Formula & Symmetry & Theory & Result \\
\hline
LaNaO$_4$ & Pc, no. 7 & DFT (r2SCAN) & shear modulus of elasticity 41 GPa; Young modulus 107 GPa \\
Na3Li3Sb2 & P-3m1 & HSE06 with spin-orbit coupling & difference between the direct and fundamental band gaps (HSE06+SOC) 0.09 eV; SOC-induced band gap narrowing (HSE06) 0.20 eV \\